Calculated properties

W4S3Se5 in P3m1, P3m1 order with 10% unlike pairs; GFN1-xTB (tight binding); energy per atom referenced to the P3m1-ordered phase with 30% unlike pairs -1.295 meV atom⁻¹